{"formula": "BiCu2LaO2S2", "sg": "Cmm2", "xc": "r2SCAN", "me* [m_0]": 0.53}